Simulation summary

When Cs2AgHgF6 [I4/mmm] is calculated with r²SCAN, the net magnetization is 0.00 μ_B/atom.

We ran r²SCAN+U on CoMnF8 [P-1] and found that its net magnetization is 0.60 μ_B/atom.

We ran r²SCAN+U on orthorhombic BaGdMoO4 [Cmcm] and found that its net magnetization is 0.00 μ_B/atom.

When tetragonal Rb2Mg2AsP [P4mm] is calculated with r²SCAN+rVV10, the net magnetization is 0.00 μ_B/atom.

We ran r²SCAN on tetragonal PaTiAs [P4/nmm] (remark: the magnetic order is undecided) and found that its net magnetization is 0.40 μ_B/atom.

We ran r²SCAN+rVV10 on monoclinic LaScOS2 [P21/m] and found that its net magnetization is 0.00 μ_B/atom.

When tetragonal V6WOs [P4/mmm] is calculated with r²SCAN, the net magnetization is 0.00 μ_B/atom.

We ran r²SCAN on orthorhombic LuRhGe2 [Immm] and found that its net magnetization is 0.00 μ_B/atom.

When monoclinic CsLiCoS2 [P21/c] is calculated with r²SCAN, the net magnetization is 0.00 μ_B/atom.

We ran GGA-PBE on brezinaite (Cr3S4) [C2/m] and found that its net magnetization is 0.00 μ_B/atom.

We ran GGA-PBE on Rh5In6 [P4/mmm] and found that its net magnetization is 0.00 μ_B/atom.

We ran GGA-PBE on rhombohedral Hf2RuAl3 [R-3m] and found that its net magnetization is 0.00 μ_B/atom.

We ran r²SCAN0 on orthorhombic AlBO3 [Pbcn] and found that its net magnetization is 0.00 μ_B/atom.

We ran r²SCAN on monoclinic Cs2SrCaBi2 [P21/m] and found that its net magnetization is 0.00 μ_B/atom.

We ran r²SCAN on Cs2CuHgF6 [I4/mmm] (remark: the magnetic order is undecided) and found that its net magnetization is 0.10 μ_B/atom.

We ran r²SCAN+rVV10 on orthorhombic K2LiInSb2 [Ibam] and found that its net magnetization is 0.00 μ_B/atom.